Computed values

the transition state of the gas-phase ligand exchange HfF4 + BBr3 → HfBrF3 + BBr2F, singlet path
functional: ωB97X-D3(BJ)
B-F distance (forming bond): 2.15 Å
B-F Mayer bond order (forming bond): 0.20

transition state for the gas-phase ligand-exchange reaction ReF6 + BCl3 → ReClF5 + BCl2F, doublet surface, 2-step mechanism, step 1
functional: ωB97X-D3(BJ)
B-F distance (bond that the reaction forms): 1.86 Å
B-F Mayer bond order (bond that the reaction forms): 0.35

the transition state of the gas-phase ligand exchange RuH(O)F3 + BH3 → RuH2(O)F2 + BH2F, singlet path
functional: ωB97X-D3(BJ)
B-F distance (forming bond): 2.18 Å
B-F Mayer bond order (forming bond): 0.10

intermediate minimum on the potential energy surface for the gas-phase ligand exchange MoOF4 + BCl3 → MoOClF3 + BCl2F, spin multiplicity 1, containing both the breaking and the forming bonds
functional: ωB97X-D3(BJ)
B-F distance (bond that the reaction forms): 1.54 Å
B-F Mayer bond order (bond that the reaction forms): 0.65